Simulation summary

formula  space group  case  method  remark  result  lab value
SrSnS2  Pmn21  -  WC  -  energy of formation -1.45 eV/atom  -
orthorhombic Zn₅Rh₅Sr₂  Pmmm, #47  Ca_Sr (next to 12 Rh and 6 Zn), 1 in 4  AM05  doubtful: it includes the strain energy of another functional's geometry  substitution energy -0.02 eV  -
tetragonal Ru₂Ti₃  P4/mmm, #123  (101)-oriented surface, 9.0 Å film  DFT (LDA)  doubtful: it includes the strain energy of another functional's geometry  surface energy 3.20 J/m2  -
monoclinic AuKBr₃  C2/m, #12  (100)-oriented surface, 10.8 Å film  DFT (r2SCAN)  -  ionization energy 5.79 eV  -
triclinic NbHf₂TiTe₈  P1, #1  Se_Te (site 8 of 8), 1 in 16  DFT (LDA)  doubtful: it includes the strain energy of another functional's geometry  substitution energy -0.74 eV  -
tetragonal SnIn₂Rh₂  P4/mbm, #127  -  DFT (PBEsol)  -  density of states within about 0.2 eV of the Fermi level 0.454 states/eV per atom  -
tetragonal BiTaTi₂  P4/mmm, #123  -  PET-OMAD-S (machine-learned potential)  -  bulk modulus 113 GPa  -
WMo2S5Te  Cm  -  HSE12s  -  mean electron mass 0.60 m_e  -
C40 TiSi₂  -  -  DFT (r2SCAN)  -  density of states within about 0.4 eV of the Fermi level 0.382 states/eV per atom  -
4H hexagonal Ag  -  (101̄1)-oriented surface, 9.0 Å film  SCC-DFTB (tight binding)  -  surface energy 1.17 J/m2  Ag (Fm-3m): mean surface energy 1.14 J/m²
SrO6Br2  Cc  S substituting for O (site 6 of 6), 1 in 24  hybrid DFT (HSE06)  -  theoretical widest gap near the Fermi level 4.522 eV; theoretical gap between filled and empty levels 4.522 eV  -
rhombohedral BiSnIn₂Au₂  R3m, #160  (112̄0)-oriented surface, 4.6 Å film  DFT (PBEsol)  -  theoretical band gap 0.00 eV  -
orthorhombic SnZrO₄  Pmma, #51  -  r²SCAN+rVV10  doubtful: it includes the strain energy of another functional's geometry  energy of formation -2.84 eV/atom  -
L12 TiAl3  Pm-3m  Fe substituting for Al, 1 in 24  PBEsol+SOC  -  density of states within about 0.4 eV of the Fermi level 0.522 states/eV per atom; largest spin moment on one atom 1.533 μB; largest orbital moment on one atom, in size 0.065 μB  -
tetragonal Sc₄Y₅Mg  P4/mmm, #123  (110)-oriented surface, 7.3 Å film  HISS  -  theoretical band gap 0.00 eV  -
Mg3HfZr12  P4/mmm  Ca substituting for Mg (site 1 of 2), 1 in 6  DFT (r2SCAN)  -  lattice constant a 4.527 Å; lattice constant c 17.99 Å; mean distance from the doped site to its 12 nearest neighbours 3.246 Å; change in volume per atom 1.511 %  -
trigonal TaSi₂  P3₂12, #153  Fe_Ta, 1 in 9  r²SCAN+rVV10  -  substitution energy 2.33 eV  -
RuB  P-6m2  Mo substituting for Ru, 1 in 18  HISS  -  density of states within about 0.4 eV of the Fermi level 0.171 states/eV per atom  -
rhombohedral CrS₂  R3m, #160  isolated sheet, 3 layers  DFT (LDA)  -  mean electron mass 0.88 m_e  -
tetragonal Mn₅CuS₈  I4̄m2, #119  Ge_Mn (4-fold site), 1 in 10  HISS  -  net spin moment of the cell 11 μB; largest spin moment on one atom 4.220 μB  -
Sr3Cd2P4  C2/m  -  DFT (PBEsol)  -  theoretical gap between filled and empty levels 0.000 eV  -
β-MoB₂  R3̄m, #166  Sn_Mo, 1 in 8  DFT (PBEsol)  -  substitution energy 5.18 eV  -
cubic NbO  Pm3̄m, #221  -  LDA+U+SOC  -  density of states within about 0.4 eV of the Fermi level 0.414 states/eV per atom  -
Al5InGa2Te4Se4  Pm  -  rev-vdW-DF2  -  volume 28.6 Å³/atom  -